Computed values

[Boltzmann equation in r2SCAN] NaSi2P3 in Cmc2_1, No. 36, temperature: 300: average κL (r2SCAN, 300 K) = 4.79 W/m·K, worst-direction phonon thermal conductivity kph at 300 K (Boltzmann transport, r2SCAN) = 4.12 W/m·K, ratio of maximum to minimum directional lattice thermal conductivity at 300 K from the Boltzmann transport equation with the r2SCAN functional = 1.33, r2SCAN Boltzmann-equation mean phonon linewidth relative to frequency at 300 K = 2.35 %, off-diagonal fraction κOD/κL at 300 K (BTE, r2SCAN) = 6.09 %
[Boltzmann equation in r2SCAN] Cs2RbSrSiS4Br in P2_1/c, No. 14, temperature: 300: average κL (r2SCAN, 300 K) = 0.30 W/m·K, worst-direction phonon thermal conductivity kph at 300 K (Boltzmann transport, r2SCAN) = 0.21 W/m·K, ratio of maximum to minimum directional lattice thermal conductivity at 300 K from the Boltzmann transport equation with the r2SCAN functional = 1.71, r2SCAN Boltzmann-equation mean phonon linewidth relative to frequency at 300 K = 5.21 %, off-diagonal fraction κOD/κL at 300 K (BTE, r2SCAN) = 51.23 %
[Boltzmann equation in r2SCAN] BaLaAlGeO6 in F-43m, temperature: 300: average κL (r2SCAN, 300 K) = 3.5 W/m·K, worst-direction phonon thermal conductivity kph at 300 K (Boltzmann transport, r2SCAN) = 3.53 W/m·K, ratio of maximum to minimum directional lattice thermal conductivity at 300 K from the Boltzmann transport equation with the r2SCAN functional = 1.00, r2SCAN Boltzmann-equation mean phonon linewidth relative to frequency at 300 K = 3.93 %, off-diagonal fraction κOD/κL at 300 K (BTE, r2SCAN) = 14.78 %
[Boltzmann equation in r2SCAN] Mg4SnW2O12 in R-3, temperature: 300: average κL (r2SCAN, 300 K) = 7.3 W/m·K, worst-direction phonon thermal conductivity kph at 300 K (Boltzmann transport, r2SCAN) = 7.23 W/m·K, ratio of maximum to minimum directional lattice thermal conductivity at 300 K from the Boltzmann transport equation with the r2SCAN functional = 1.02, r2SCAN Boltzmann-equation mean phonon linewidth relative to frequency at 300 K = 1.52 %, off-diagonal fraction κOD/κL at 300 K (BTE, r2SCAN) = 5.95 %
[Boltzmann equation in r2SCAN] CuInCr4S8 in F-43m, No. 216, temperature: 300 (remark: without scattering by spins): average κL (r2SCAN, 300 K) = 12.5 W/m·K, worst-direction phonon thermal conductivity kph at 300 K (Boltzmann transport, r2SCAN) = 12.47 W/m·K, ratio of maximum to minimum directional lattice thermal conductivity at 300 K from the Boltzmann transport equation with the r2SCAN functional = 1.00
[Boltzmann equation in r2SCAN] Lu6TeO12 in R-3, No. 148, temperature: 300: average κL (r2SCAN, 300 K) = 5.5 W/m·K, worst-direction phonon thermal conductivity kph at 300 K (Boltzmann transport, r2SCAN) = 5.08 W/m·K, ratio of maximum to minimum directional lattice thermal conductivity at 300 K from the Boltzmann transport equation with the r2SCAN functional = 1.26, r2SCAN Boltzmann-equation mean phonon linewidth relative to frequency at 300 K = 1.70 %, off-diagonal fraction κOD/κL at 300 K (BTE, r2SCAN) = 6.24 %
[Boltzmann equation in r2SCAN] rock-salt radium selenide, temperature: 300: average κL (r2SCAN, 300 K) = 4.82 W/m·K, worst-direction phonon thermal conductivity kph at 300 K (Boltzmann transport, r2SCAN) = 4.82 W/m·K, ratio of maximum to minimum directional lattice thermal conductivity at 300 K from the Boltzmann transport equation with the r2SCAN functional = 1.00, r2SCAN Boltzmann-equation mean phonon linewidth relative to frequency at 300 K = 1.81 %, off-diagonal fraction κOD/κL at 300 K (BTE, r2SCAN) = 0.63 %
[Boltzmann equation in r2SCAN] ScSbO4 in Cmmm, No. 65, temperature: 300: average κL (r2SCAN, 300 K) = 34.3 W/m·K, worst-direction phonon thermal conductivity kph at 300 K (Boltzmann transport, r2SCAN) = 19.92 W/m·K, ratio of maximum to minimum directional lattice thermal conductivity at 300 K from the Boltzmann transport equation with the r2SCAN functional = 2.64, r2SCAN Boltzmann-equation mean phonon linewidth relative to frequency at 300 K = 0.94 %, off-diagonal fraction κOD/κL at 300 K (BTE, r2SCAN) = 0.81 %
[Boltzmann equation in r2SCAN] Zn3BeSe4 in I-42m, No. 121, temperature: 300: average κL (r2SCAN, 300 K) = 15.2 W/m·K, worst-direction phonon thermal conductivity kph at 300 K (Boltzmann transport, r2SCAN) = 14.63 W/m·K, ratio of maximum to minimum directional lattice thermal conductivity at 300 K from the Boltzmann transport equation with the r2SCAN functional = 1.06, r2SCAN Boltzmann-equation mean phonon linewidth relative to frequency at 300 K = 0.67 %, off-diagonal fraction κOD/κL at 300 K (BTE, r2SCAN) = 0.72 %
[Boltzmann equation in r2SCAN] PbBe15O16 in P3, temperature: 300: average κL (r2SCAN, 300 K) = 12.07 W/m·K, worst-direction phonon thermal conductivity kph at 300 K (Boltzmann transport, r2SCAN) = 5.17 W/m·K, ratio of maximum to minimum directional lattice thermal conductivity at 300 K from the Boltzmann transport equation with the r2SCAN functional = 3.01, mean relative phonon linewidth at 300 K (r2SCAN) = 0.9 %, off-diagonal fraction κOD/κL at 300 K (BTE, r2SCAN) = 7.22 %
[Boltzmann equation in r2SCAN] ZnBe2S3 in Cmc21, temperature: 300: average κL (r2SCAN, 300 K) = 23.9 W/m·K, worst-direction phonon thermal conductivity kph at 300 K (Boltzmann transport, r2SCAN) = 21.68 W/m·K, ratio of maximum to minimum directional lattice thermal conductivity at 300 K from the Boltzmann transport equation with the r2SCAN functional = 1.24, r2SCAN Boltzmann-equation mean phonon linewidth relative to frequency at 300 K = 0.61 %, off-diagonal fraction κOD/κL at 300 K (BTE, r2SCAN) = 0.74 %
[Boltzmann equation in r2SCAN] PbBi6O12 in P-1, No. 2, temperature: 300: average κL (r2SCAN, 300 K) = 1.17 W/m·K, worst-direction phonon thermal conductivity kph at 300 K (Boltzmann transport, r2SCAN) = 1.00 W/m·K, ratio of maximum to minimum directional lattice thermal conductivity at 300 K from the Boltzmann transport equation with the r2SCAN functional = 1.37, r2SCAN Boltzmann-equation mean phonon linewidth relative to frequency at 300 K = 6.52 %, off-diagonal fraction κOD/κL at 300 K (BTE, r2SCAN) = 51.66 %
[Boltzmann equation in r2SCAN] Sm3O3(AsO4) in P2_1/c, No. 14, temperature: 300: average κL (r2SCAN, 300 K) = 2.87 W/m·K, worst-direction phonon thermal conductivity kph at 300 K (Boltzmann transport, r2SCAN) = 2.54 W/m·K, ratio of maximum to minimum directional lattice thermal conductivity at 300 K from the Boltzmann transport equation with the r2SCAN functional = 1.36, mean relative phonon linewidth at 300 K (r2SCAN) = 2.1 %, off-diagonal fraction κOD/κL at 300 K (BTE, r2SCAN) = 14.85 %
[Boltzmann equation in r2SCAN] ZrSn2O6 in P4_2/mnm, No. 136, temperature: 300: average κL (r2SCAN, 300 K) = 25.1 W/m·K, worst-direction phonon thermal conductivity kph at 300 K (Boltzmann transport, r2SCAN) = 22.77 W/m·K, ratio of maximum to minimum directional lattice thermal conductivity at 300 K from the Boltzmann transport equation with the r2SCAN functional = 1.30, r2SCAN Boltzmann-equation mean phonon linewidth relative to frequency at 300 K = 1.14 %, off-diagonal fraction κOD/κL at 300 K (BTE, r2SCAN) = 2.15 %
[Boltzmann equation in r2SCAN] Na2GeSi3P6 in C2, No. 5, temperature: 300: average κL (r2SCAN, 300 K) = 1.09 W/m·K, worst-direction phonon thermal conductivity kph at 300 K (Boltzmann transport, r2SCAN) = 0.48 W/m·K, ratio of maximum to minimum directional lattice thermal conductivity at 300 K from the Boltzmann transport equation with the r2SCAN functional = 2.93, r2SCAN Boltzmann-equation mean phonon linewidth relative to frequency at 300 K = 3.98 %, off-diagonal fraction κOD/κL at 300 K (BTE, r2SCAN) = 34.72 %
[Boltzmann equation in r2SCAN] pyrite-type magnesium peroxide, temperature: 300: average κL (r2SCAN, 300 K) = 39.5 W/m·K, worst-direction phonon thermal conductivity kph at 300 K (Boltzmann transport, r2SCAN) = 39.49 W/m·K, ratio of maximum to minimum directional lattice thermal conductivity at 300 K from the Boltzmann transport equation with the r2SCAN functional = 1.00, r2SCAN Boltzmann-equation mean phonon linewidth relative to frequency at 300 K = 0.77 %, off-diagonal fraction κOD/κL at 300 K (BTE, r2SCAN) = 2.31 %